{"compound": "one Ga atom on free-standing single-layer h-BN with a tetravacancy (one N and its three neighbours) where O replaces each of the 6 rim atoms", "method": "r²SCAN+rVV10", "remark": "not checked against measurements", "trans-sheet penetration energy barrier measured from the as-landed position [eV]": 0.37}
{"compound": "individual Ir atom on a free-standing 1H-MoSe2 membrane with a single-atom Mo vacancy", "method": "RPBE on r²SCAN+rVV10 geometries", "remark": "not checked against measurements; a trap on the path costs more to leave; leaving the opening costs more", "trans-sheet penetration energy barrier measured from the as-landed position [eV]": 0.14}
{"compound": "one Cr atom on suspended single-layer 1H-MoS2 with a vacancy cluster of one Mo plus three nearest-neighbour S atoms, cut from the top face", "method": "rev-vdW-DF2 on r²SCAN+rVV10 geometries", "remark": "not checked against measurements; leaving the opening costs more", "penetration barrier from above, relative to the landing site [eV]": 0.13, "activation energy for passing through the sheet from below, starting from the landing site [eV]": 0.03}
{"compound": "single Sb atom on freestanding 1T-ZrS2 monolayer with one S vacancy in the top S layer", "method": "RPBE on r²SCAN+rVV10 geometries", "remark": "not checked against measurements; may not be converged", "penetration barrier from above, relative to the landing site [eV]": 3.25, "activation energy for passing through the sheet from below, starting from the landing site [eV]": 1.87}
{"compound": "one Mo atom on free-standing monolayer 1T-PtS2 with two S vacancies, one in each face and as close as they can be", "method": "HSE06+rVV10 on r²SCAN+rVV10 geometries", "remark": "not checked against measurements; the empty opening is metastable; a trap on the path costs more to leave; assumes that the spin changes freely; leaving the opening costs more", "trans-sheet penetration energy barrier measured from the as-landed position [eV]": 1.15}
{"compound": "individual K atom on a free-standing 1H-MoSe2 membrane with a single-atom Mo vacancy", "method": "r²SCAN+rVV10", "remark": "not checked against measurements; assumes that the spin changes freely", "trans-sheet penetration energy barrier measured from the as-landed position [eV]": 2.50}
{"compound": "one W atom on free-standing monolayer h-BN with a single B vacancy, at 4% biaxial tension", "method": "RPBE on r²SCAN+rVV10 geometries", "remark": "not checked against measurements; assumes that the spin changes freely; leaving the opening costs more", "trans-sheet penetration energy barrier measured from the as-landed position [eV]": 0.79}
{"compound": "one Cr atom on defect-free freestanding single-layer 1T-SnS2", "method": "r²SCAN+rVV10", "remark": "not checked against measurements; assumes that the spin changes freely", "trans-sheet penetration energy barrier measured from the as-landed position [eV]": 2.77}
{"compound": "one Al atom on free-standing 1L 1H-MoS2 with a 21.8°-misoriented 5-7 tilt boundary with Mo-Mo bonds", "method": "RPBE on r²SCAN+rVV10 geometries", "remark": "not checked against measurements; the top is a crossing of two electronic states; a trap on the path costs more to leave; assumes that the spin changes freely; leaving the opening costs more; this method shows no barrier at that structure", "trans-sheet penetration energy barrier measured from the as-landed position [eV]": -0.05}
{"compound": "one Mn atom on free-standing monolayer h-BN with a single B vacancy", "method": "RPBE on r²SCAN+rVV10 geometries", "remark": "not checked against measurements; leaving the opening costs more", "trans-sheet penetration energy barrier measured from the as-landed position [eV]": 0.74}
{"compound": "isolated Li atom on unsupported graphene with a divacancy whose rim has 4 C sites occupied by N", "method": "r²SCAN+rVV10", "remark": "not checked against measurements; the atom falls into the opening, which then holds it; leaving the opening costs more", "trans-sheet penetration energy barrier measured from the as-landed position [eV]": 0.00}
{"compound": "one platinum atom on an unsupported, defect-free monolayer of 1H-NbS2", "method": "RPBE on rev-vdW-DF2 geometries", "remark": "not checked against measurements", "trans-sheet penetration energy barrier measured from the as-landed position [eV]": 2.22, "permeation barrier across the sheet, referenced to the lowest-energy site [eV]": 2.16}
{"compound": "one Au atom on free-standing pristine monolayer h-BN, at 6% biaxial tension", "method": "r²SCAN+rVV10", "remark": "not checked against measurements", "trans-sheet penetration energy barrier measured from the as-landed position [eV]": 5.61}
{"compound": "one Ta atom on free-standing monolayer h-BN with a single B vacancy whose 3 rim atoms are replaced by O", "method": "HSE06+rVV10 on r²SCAN+rVV10 geometries", "remark": "not checked against measurements; a trap on the path costs more to leave; assumes that the spin changes freely", "trans-sheet penetration energy barrier measured from the as-landed position [eV]": 0.92}
{"compound": "lone O atom on a substrate-free monolayer of hexagonal BN with one vacant N site", "system": "the relaxed defect's two sides differ, and one is called the upper", "method": "HSE06-D3(BJ) on r²SCAN+rVV10 geometries", "remark": "r2SCAN+rVV10 missed the one such barrier measured; only between two bound sites, not for getting free; leaving the opening costs more; partly strain, at r2SCAN+rVV10's lattice constant", "barrier to pass through the sheet from where it lands (from above) [eV]": 0.33, "barrier to pass through the sheet from where it lands (from below) [eV]": 0.33}
{"compound": "single Mo atom on freestanding 1T-ZrS2 monolayer with one S vacancy in the top S layer", "method": "RPBE on r²SCAN+rVV10 geometries", "remark": "not checked against measurements; the top is a crossing of two electronic states; assumes that the spin changes freely", "penetration barrier from above, relative to the landing site [eV]": 1.61, "activation energy for passing through the sheet from below, starting from the landing site [eV]": 2.27}
{"compound": "one Cr atom on defect-free freestanding single-layer 1T-HfS2", "method": "HSE06+rVV10 on r²SCAN+rVV10 geometries", "remark": "not checked against measurements; may not be converged; assumes that the spin changes freely", "trans-sheet penetration energy barrier measured from the as-landed position [eV]": 3.66}
{"compound": "one Li atom on free-standing monolayer 1T-PtS2 with one S vacancy in the upper face", "method": "RPBE on r²SCAN+rVV10 geometries", "remark": "not checked against measurements", "penetration barrier from above, relative to the landing site [eV]": 1.94, "activation energy for passing through the sheet from below, starting from the landing site [eV]": 2.01}
{"compound": "isolated Sb atom on unsupported graphene with a divacancy whose rim has 4 C sites occupied by N", "method": "rev-vdW-DF2 on r²SCAN+rVV10 geometries", "remark": "not checked against measurements", "trans-sheet penetration energy barrier measured from the as-landed position [eV]": 3.32}
{"compound": "one Ga atom on free-standing monolayer 1H-WS2 with one W vacancy", "method": "r²SCAN+rVV10", "remark": "not checked against measurements; the atom falls into the opening, which then holds it; leaving the opening costs more", "trans-sheet penetration energy barrier measured from the as-landed position [eV]": 0.00}
{"compound": "Nb single atom on defective free-standing graphene with one C vacancy", "method": "r²SCAN+rVV10", "remark": "not checked against measurements; leaving the opening costs more", "trans-sheet penetration energy barrier measured from the as-landed position [eV]": 4.11}
{"compound": "one molybdenum atom on an unsupported, defect-free monolayer of 1H-WS2", "method": "HSE06+rVV10 on r²SCAN+rVV10 geometries", "remark": "not checked against measurements; assumes that the spin changes freely", "trans-sheet penetration energy barrier measured from the as-landed position [eV]": 2.86}
{"compound": "Cd adatom on a free-standing h-BN monolayer with a 21.8° 5-7 grain boundary with B-B bonds", "method": "RPBE on r²SCAN+rVV10 geometries", "remark": "not checked against measurements", "penetration barrier from above, relative to the landing site [eV]": 7.56, "activation energy for passing through the sheet from below, starting from the landing site [eV]": 7.54}
{"compound": "1T-HfSe2 monolayer, free-standing, with adjacent upper-face and lower-face Se vacancies at minimum separation and one Cu atom", "method": "r²SCAN+rVV10", "remark": "not checked against measurements; the empty opening is metastable; leaving the opening costs more", "trans-sheet penetration energy barrier measured from the as-landed position [eV]": 0.72}